Simulation summary

| Compound | Symmetry | Case | Functional | Result |
|---|---|---|---|---|
| Pb2MgSSe2 | Immm | +3% biaxial strain in the (010) plane | DFT-PBEsol | first-shell Se bond distance (max.) 3.247 Å; strain perpendicular to the (010) plane -0.767 % |
| ordered MoSe0.25Te1.75 | No. 6 | -0.8% biaxial strain in the (001) plane | rev-vdW-DF2 | first-shell Se bond distance (max.) 2.562 Å; strain perpendicular to the (001) plane 0.395 % |
| ordered MoS1.25Se0.75 | No. 6 | -1.6% biaxial strain in the (001) plane | PBE+D3(BJ) | first-shell Se bond distance (max.) 2.522 Å; strain perpendicular to the (001) plane 0.620 % |
| ordered Cd0.8Zn0.2Se0.2S0.8 | No. 8 | +1.2% uniaxial strain along [010] | DFT-PBEsol | first-shell Se bond distance (max.) 2.616 Å; strain averaged over the two transverse directions -0.416 % |